ωB97X-D3(BJ) run on gas-phase reaction of the precursor Rh(hfac)(CO)₂ with the co-reactant CH₃CH₂I, giving Rh(C₂H₅)(hfac)I(CO)₂ by oxidative addition, hfac: hexafluoroacetylacetonate finished: partial charge on the product's rhodium atom (Hirshfeld scheme) = 0.40 e